## tetragonal Ti₂N in P4₂/mnm, interstitial Rh diffusion
r²SCAN results
magnetic moment of Rh in the lowest-energy state: 0 μ_B
relaxation volume in the lowest-energy state: 14.3 Å³
shortest Rh-Ti distance in the lowest-energy state: 2.27 Å
shortest Rh-N distance in the lowest-energy state: 2.64 Å